Calculated properties

Ir3CuCo2Al6(10-10) (P-3m1), 3.6 Å thin film / DFT (PBE) / mean nearest-neighbour (NN) spacing 2.425 Å / film thickness (nucleus to nucleus) 2.765 Å / closest atom–atom distance 2.350 Å
Mn3CuAu2Sn2 (Amm2) / DFT (PBE) / formation energy 0.1 eV/atom
Na4H3F(110) (P4/mmm), 7.1 Å thin film / PBEsol+D3(BJ) / electron affinity 0.8 eV
WSiO4 (I-4m2), Sb dopant on a W site, 1 out of 4 / r2SCAN meta-GGA / net spin magnetisation per cell 1 μB / largest local spin magnetic moment μ_spin 0.306 μB
SnSi3SSe7 (P1) / DFT (PBEsol) / hole effective mass m_h* harmonically averaged over directions 1.154 m₀
AuCuIn4(100) (I422), 6.8 Å thin film / DFT (PBEsol) (remark: doubtful) / N(E) within ~0.2 eV of E_F 0.438 states/eV per atom
Sc2GaN3, (10-10) film, about 8 Å thick ({211} on the underlying cubic axes), with Al for the outermost Sc / DFT (PBEsol) / ionisation energy 5.3 eV
4H-SiC (P63mc), (10-10) surface, 5.3 Å film, hydrogen-capped / r2SCAN meta-GGA / ionisation energy 5.3 eV